Calculated properties

With Boltzmann equation in PET-MAD, on a structure that the potential relaxed and DFT didn't, we obtain for IrGeP (Pmn21) (temperature: 300) an average lattice thermal conductivity at 300 K from the Boltzmann transport equation with a machine-learned potential of 23.16 W m⁻¹ K⁻¹, a largest principal value of the lattice thermal conductivity tensor at 300 K (machine learning interatomic potential, phonon BTE) of 26.36 W m⁻¹ K⁻¹, a min. principal κ_L (300 K, BTE, MLIP) of 20.62 W m⁻¹ K⁻¹, a ratio of largest to smallest principal lattice thermal conductivity at 300 K from the phonon Boltzmann equation with a machine-learnt potential of 1.28, a Tr(κ_L)/3 of the isotope-pure crystal at 300 K from the phonon Boltzmann equation with an ML interatomic potential of 24.33 W m⁻¹ K⁻¹ and a MLIP-BTE average phonon linewidth normalized by frequency at 300 K of 0.53 %.